tetragonal La5SnZn2 in I4/mcm, neutral antisite Sn on the Zn sublattice, supercell size: 32 atoms / HSEsol / electronic density of states near the Fermi level (within about 0.4 eV) 0.869 states/eV per atom